Calculated properties

Q: What does r2SCAN give for GeSi7 in Pm?
A: The density is 2.735 g cm⁻³, the mean nearest-neighbour (NN) spacing is 2.357 Å, the unit cell dimension a is 6.369 Å, the lattice parameter b is 3.850 Å, the c-axis length is 6.667 Å and the conventional unit-cell parameter β is 90.00 °.

Q: What does rVV10 give for GeS in Ibam?
A: The density is 3.724 g cm⁻³, the mean nearest-neighbour (NN) spacing is 2.457 Å, the unit cell dimension a is 8.924 Å, the lattice parameter b is 11.36 Å, the c-axis length is 3.682 Å and the shortest Ge–X distance (X any atom) is 2.457 Å.
Experimentally, GeS (amorphous) has a density of 3.31 g/cm³.

Q: What does SCAN give for Pt$_{3}$PdGeSi$_{3}$ in Pm?
A: The formation energy from the elements is -0.7 eV/atom.

Q: What does PBEsol give for Pt$_{2}$NiCu$_{3}$ in Cm (ε$_{biax}$ = -3% in the (001) plane)?
A: The mean atomic volume is 12 A^3/atom.

Q: What does PBE give for L10 NiPd in P4/mmm (+2.4% shear strain between [100] and [001])?
A: The mean nearest-neighbour (NN) spacing is 2.609 Å, the shortest center-to-vertex distance in the Pd coordination polyhedron is 2.609 Å and the maximum distance from Pd to its first-shell neighbors is 2.709 Å.

Task: estimate the LDA result for Rb$_{4}$Au$_{7}$Sn$_{2}$ in R$\bar{3}$m.
Answer: DOS near E$_{F}$ (about ±0.4 eV) 0.260 states/eV per atom

Task: estimate the RPBE result for SnGe in P6$_{3}$/mmc (remark: doubtful: it includes the strain energy of another functional's geometry).
Answer: formation energy from the elements 0.2 eV/atom

Task: estimate the r2SCAN result for LiPt$_{4}$Au$_{2}$Cd in Pmmm (ε$_{biax}$ = -1.2% in the (001) plane).
Answer: DOS near E$_{F}$ (about ±0.2 eV) 0.421 states/eV per atom

Task: estimate the PBE+U result for Rb$_{2}$MnNiF$_{8}$ in P2$_{1}$/c.
Answer: net magnetic moment μ 0.4 Bohr magnetons per atom

Q: What does PBEsol give for Li$_{2}$CoGeO$_{4}$ in P2/m?
A: The net magnetic moment μ is 0.4 Bohr magnetons per atom.

Task: estimate the PET-OMat-S (machine-learned potential) result for Zr$_{2}$CrSi$_{6}$ in C222.
Answer: formation energy from the elements -0.4 eV/atom

Task: estimate the r2SCAN+D3(BJ) result for Ga4TeSe3 in P2/m (+3% biaxial strain in the (001) plane).
Answer: mean atomic volume 27 A^3/atom

Q: What does PET-OMat-S (machine-learned potential) give for Ge$_{2}$BiSbTeSe$_{4}$ in Cm (ε$_{biax}$ = -1.2% in the (100) plane)?
A: The mean atomic volume is 29 A^3/atom.

Task: estimate the PBE result for GeSiN$_{2}$O in P2$_{1}$ (ε$_{biax}$ = +1.5% in the (100) plane, all other strains zero).
Answer: electron band mass 0.41 mₑ

Q: What does r2SCAN give for a sheet of MoReSe4 (on the lattice of MoReS4)?
A: The workfunction is 4.4 eV.

Task: estimate the PBE result for WMoCuAl5 in P4/mmm.
Answer: formation energy from the elements -0.2 eV/atom

Task: estimate the PBE result for GeSc$_{2}$Se$_{2}$Te$_{2}$ in Imm2 (uniaxially strained by -1.2% along [001]).
Answer: mean atomic volume 26 A^3/atom

Q: What does GFN1-xTB (tight binding) give for SnSi$_{3}$Ge$_{4}$ in P3m1?
A: The DOS near E$_{F}$ (about ±0.2 eV) is 0.085 states/eV per atom.

Q: What does PBEsol give for Zn$_{4}$SeS$_{3}$ in P$\bar{4}$3m (at 15 GPa)?
A: The calculated band-gap energy is 2.2 eV.

Q: What does LDA give for Fe$_{2}$Ni in Fm$\bar{3}$m?
A: The DOS near E$_{F}$ (about ±0.2 eV) is 1.201 states/eV per atom, the mean magnitude of the group velocity on the Fermi surface is 2.147 10⁵ m/s, the spin polarization near the Fermi level is -70.01 % and the largest on-site spin moment is 2.625 μB.

Task: estimate the CHGNet 0.3.0 (machine-learned potential) result for LaNi$_{2}$ in P6/mmm (remark: without LO-TO splitting).
Answer: ω$_{max}$(Γ) 194 cm⁻¹

Task: estimate the rev-vdW-DF2 result for WMoTe$_{4}$ in P$\bar{6}$m2 (ε$_{biax}$ = -2.25% in the (0001) plane, all other strains zero).
Answer: mean nearest-neighbour (NN) spacing 2.720 Å, shortest center-to-vertex distance in the Te coordination polyhedron 2.716 Å and maximum distance from Te to its first-shell neighbors 2.723 Å

Task: estimate the PBEsol result for Ga$_{2}$AlAs$_{3}$ in Imm2 (ε$_{biax}$ = +1.6% in the (001) plane, all other strains zero).
Answer: calculated band-gap energy 0.6 eV

Q: What does PBEsol give for Ga$_{2}$AlPAs$_{2}$ in P3m1?
A: The bulk modulus B$_{0}$ is 75 GPa.